Calculated properties

According to GGA-PBE, a freestanding sheet of ordered WSe1.5Te0.5 (biaxial in-plane strain ε = +1%) has a nearest-neighbor distance averaged over all atoms of 2.583 Å, a vertical height h between the lowest and highest atoms of 3.540 Å, a minimum first-shell coordination distance d_min of Te of 2.729 Å and a maximum first-shell bond length around tellurium of 2.732 Å.
At the HSE06@PBE level, HfPtS4 [P2/m] shows a calculated electronic band gap of 1.26 eV.
At the GGA-PBEsol level, Y4BiAsO4 [C2/m] (-3% uniaxial deformation along [010]) shows an electronic density of states near the Fermi level (within about 0.2 eV) of 0.130 states/eV per atom, an energy relative to the unstrained structure of 5.530 meV/atom and a longitudinal stress in uniaxial tension (+) or compression (−) of -2.809 GPa.
At the GGA-PBE level, Mg3Ni3As4 [P-43m] shows a mean atomic volume of 19.2 Å³/atom.
According to rVV10, GeSiCSn [R3m] has a mean atomic volume of 18.4 Å³/atom.
According to PET-OMAD-S (machine-learned potential), ordered Ba0.5Sr0.5TiO3 [P4/mmm] (-1.5% uniaxial deformation along [001]) (remark: without LO-TO splitting) has a highest optical phonon frequency at Γ of 744 cm-1.
According to GGA-PBEsol, ordered ZnSe0.25Te0.75 [Pm] has a bulk modulus of 53 GPa.
According to PBE+D3(BJ), ordered GaTe0.5Se0.5 [P-6m2] (-1% uniaxial deformation along [11-20]) has a unit-cell parameter c of 16.30 Å, a mass per unit volume of 5.305 g/cm³, a nearest-neighbor distance averaged over all atoms of 2.508 Å, a minimum first-shell coordination distance d_min of Se of 2.517 Å, a maximum first-shell bond length around selenium of 2.526 Å and a mean lateral strain ε_lat of 0.223 %.